LaPt2SnSi (P4/nmm); r2SCAN meta-GGA; average net Bader charge per La atom: 1.67 e; average net Bader charge per Pt atom: -1.43 e; average net Bader charge per Sn atom: 0.34 e; average net Bader charge per Si atom: 0.85 e
Zn5ZrMg4 (P4/mmm, tetragonal); r2SCAN meta-GGA; average net Bader charge per Mg atom: 1.54 e; average net Bader charge per Zr atom: 1.04 e; average net Bader charge per Zn atom: -1.44 e
PtRh4Co (P4/mmm, tetragonal); r2SCAN meta-GGA; average net Bader charge per Co atom: 0.38 e; average net Bader charge per Rh atom: -0.05 e; average net Bader charge per Pt atom: -0.20 e
Ba3SmIr2O9 (P63/mmc); r2SCAN meta-GGA; average net Bader charge per Ba atom: 1.61 e; average net Bader charge per Sm atom: 2.13 e; average net Bader charge per Ir atom: 1.82 e; average net Bader charge per O atom: -1.18 e
Sn4InMg4 (I4/m, tetragonal); r2SCAN meta-GGA; average net Bader charge per Mg atom: 1.44 e; average net Bader charge per In atom: -1.32 e; average net Bader charge per Sn atom: -1.11 e
HfCu9In2 (R-3m); r2SCAN meta-GGA; average net Bader charge per Hf atom: 1.71 e; average net Bader charge per Cu atom: -0.26 e; average net Bader charge per In atom: 0.33 e
ErKP4O12 (P21, monoclinic); r2SCAN meta-GGA; average net Bader charge per K atom: 0.89 e; average net Bader charge per Er atom: 2.39 e; average net Bader charge per P atom: 3.88 e; average net Bader charge per O atom: -1.57 e
V2Se (C2/m, monoclinic); r2SCAN meta-GGA; average net Bader charge per V atom: 0.54 e; average net Bader charge per Se atom: -1.09 e